First-principles data

## SrAu2ZnGa(100) surface (space group I-4m2), film 6.4 angstroms in thickness
DFT-r2SCAN results
remark: doubtful
density of states within about 0.2 eV of the Fermi energy: 0.430 states/eV per atom

## SrZn2 (space group P6_3/mmc), zinc-site cadmium (6-fold site), 1 in every 24 substituted
DFT-r2SCAN results
substitution energy E_sub: -0.05 eV

## ordered Rb1.5K0.5AgP (space group Pm), neutral vacant potassium site, 32-atom supercell, referenced to the pure elements
DFT-PBEsol results
defect formation enthalpy ΔHf: 1.28 eV

## Fe6PtNi5 (space group Cmmm), neutral vacant iron site (next to 4 Fe, 7 Ni and 1 Pt), 36-atom supercell, referenced to the pure elements
MACE-MPA-0 (machine-learned potential) results
defect formation enthalpy ΔHf: 1.57 eV

## Ti2NbRu3, (110) film, about 9 Å thick ({110} on the underlying cubic axes), with Ir for the outermost Ru
DFT-HSE06 results
density of states within about 0.2 eV of the Fermi energy: 0.378 states/eV per atom

## TaW3 (space group P4/mmm), tantalum-site zirconium, 1 in every 8 substituted
DFT-r2SCAN results
substitution energy E_sub: 0.88 eV

## LaBiO3 (space group R-3), neutral Bi vacancy, 30-atom cell
GW (G₀W₀@r2SCAN) results
calculated occupied-unoccupied gap: 1.395 eV

## ordered W2SnTe3.5S0.5Se2 (space group P1)
r2SCAN+rVV10 results
density of states within about 0.4 eV of the Fermi energy: 0.342 states/eV per atom